DFT results

DFT (LDA) gives YTiPt6 (P4/mmm) (+1.12% shear strain between [110] and [001]) an electronic DOS in a window of about ±0.2 eV centered on the Fermi energy of 0.492 states/eV per atom.

DFT-PBEsol predicts that hexagonal Ru3PuB2 (P6/mmm) has an electronic DOS in a window of about ±0.2 eV centered on the Fermi energy of 1.315 states/eV per atom, a spin polarization P close to the Fermi level of 60.31 %, a Hill-averaged shear modulus GH of 124.9 GPa, a Young's modulus E in the Hill approximation of 320.9 GPa, a c11 of 404.7 GPa and a c12 of 175.5 GPa.

DFT-r2SCAN gives CaPdAs (P-6m2) an electronic DOS in a window of about ±0.2 eV centered on the Fermi energy of 0.443 states/eV per atom, an average Fermi velocity of 6.447 10⁵ m/s, a Hill-averaged shear modulus GH of 28.64 GPa, a Young's modulus E in the Hill approximation of 76.02 GPa, a c11 of 154.5 GPa and a c12 of 95.42 GPa.

rev-vdW-DF2 predicts that A7 P (R-3m) (+1% uniaxial strain along [1-100], other dimensions held) has an electronic DOS in a window of about ±0.2 eV centered on the Fermi energy of 0.132 states/eV per atom, an E(ε) − E(0) of 0.800 meV per atom and a uniaxial stress σ (positive in tension) of 1.655 GPa.

HISS gives CuAg (P21/m) an electronic DOS in a window of about ±0.2 eV centered on the Fermi energy of 0.249 states/eV per atom and an average Fermi velocity of 13.00 10⁵ m/s.

DFT (LDA) gives monoclinic Cu7Pt3 (Cm) an electronic DOS in a window of about ±0.2 eV centered on the Fermi energy of 0.435 states/eV per atom.

vdW-DF3-opt2 gives HfMn2P2 (I4/mmm) an electronic DOS in a window of about ±0.2 eV centered on the Fermi energy of 0.701 states/eV per atom.

DFT (LDA) predicts that rhombohedral PtSnTiSe6 (R3) (at 1 GPa) has an electronic DOS in a window of about ±0.2 eV centered on the Fermi energy of 0.349 states/eV per atom.

DFT-r2SCAN gives rhombohedral Ag2Rh3 (R-3m) an electronic DOS in a window of about ±0.2 eV centered on the Fermi energy of 1.120 states/eV per atom.

DFT-r2SCAN gives tetragonal Zn5AgIr2 (I4/mmm) an electronic DOS in a window of about ±0.2 eV centered on the Fermi energy of 0.372 states/eV per atom.

DFT-HSE06 gives tetragonal MnCrV2 (P4/mmm) an electronic DOS in a window of about ±0.2 eV centered on the Fermi energy of 0.516 states/eV per atom and an average Fermi velocity of 5.016 10⁵ m/s.

DFT-r2SCAN gives tetragonal MoHf3C4 (I4/mmm) an electronic DOS in a window of about ±0.2 eV centered on the Fermi energy of 0.331 states/eV per atom, a Hill-averaged shear modulus GH of 200.7 GPa, a Young's modulus E in the Hill approximation of 481.7 GPa, a c11 of 574.5 GPa, a c12 of 119.8 GPa and a c13 of 116.8 GPa.

DFT (LDA) predicts that MoCoGaC (P-3m1) has an electronic DOS in a window of about ±0.2 eV centered on the Fermi energy of 0.434 states/eV per atom.

DFT-PBEsol gives orthorhombic PdSc3 (Cmcm) (on the lattice of Sc3Ni) an electronic DOS in a window of about ±0.2 eV centered on the Fermi energy of 1.473 states/eV per atom.

DFT-r2SCAN predicts that trigonal NiPd4Co5 (P3m1) has an electronic DOS in a window of about ±0.2 eV centered on the Fermi energy of 0.845 states/eV per atom, a spin polarization P close to the Fermi level of -68.58 % and a maximum site-projected spin moment of 2.116 μ_B.

r²SCAN+D4 gives Al5N3P2 (I4/mmm) (on the lattice of Al5N3As2) an electronic DOS in a window of about ±0.2 eV centered on the Fermi energy of 0.223 states/eV per atom.

DFT-PBEsol gives tetragonal Pd2BaSb2 (I4/mmm) (+3.6% uniaxial strain along [100]) an electronic DOS in a window of about ±0.2 eV centered on the Fermi energy of 0.414 states/eV per atom, an E(ε) − E(0) of 9.438 meV per atom and a uniaxial stress σ (positive in tension) of 3.479 GPa.

HISS predicts that Cr3Si-type PtMo3 (remark: doubtful) has an electronic DOS in a window of about ±0.2 eV centered on the Fermi energy of 0.701 states/eV per atom.

N12 predicts that cubic AlZr3C (Pm-3m) (-1% biaxial strain in the (001) plane) has an electronic DOS in a window of about ±0.2 eV centered on the Fermi energy of 0.418 states/eV per atom, an E(ε) − E(0) of 4.302 meV per atom and a mean in-plane stress σ∥ (positive = tensile) of -3.600 GPa.

DFT-HSE06 predicts that HfV2N2 (Immm) (on the lattice of HfTi2N2) has an electronic DOS in a window of about ±0.2 eV centered on the Fermi energy of 0.540 states/eV per atom.

r²SCAN+rVV10 predicts that hexagonal CuNiPdY3Si3 (P-6) (-1.2% biaxial strain in the (0001) plane) has an electronic DOS in a window of about ±0.2 eV centered on the Fermi energy of 0.297 states/eV per atom, an E(ε) − E(0) of 2.359 meV per atom and a mean in-plane stress σ∥ (positive = tensile) of -1.908 GPa.

DFT (LDA) gives orthorhombic PdCd2Ba (Cmcm) (remark: doubtful: the k-mesh, or the interpolation on it, may be too coarse) an electronic DOS in a window of about ±0.2 eV centered on the Fermi energy of 0.476 states/eV per atom.

rSCAN predicts that hexagonal In8Co (P-62m) has an electronic DOS in a window of about ±0.2 eV centered on the Fermi energy of 0.432 states/eV per atom.

DFT-r2SCAN predicts that rhombohedral SrAu4As2 (R-3m) has an electronic DOS in a window of about ±0.2 eV centered on the Fermi energy of 0.178 states/eV per atom.